{"compound": "Ba-Co-In-Ga compound BaCo₂In₆Ga₃", "space_group": "P6/mmm", "method": "DFT (r2SCAN)", "lowest energy change on exchanging the positions of two dissimilar atoms [eV]": 0.37}